Formula; Symmetry; Functional; Nearest neighbours (Th–Cl) [Å]; Nearest neighbours (Na–Cl) [Å]; Nearest neighbours (Rb–Cl) [Å]
RbNaThCl6; P-31c; r2SCAN+rVV10; 2.69; 2.78; 3.24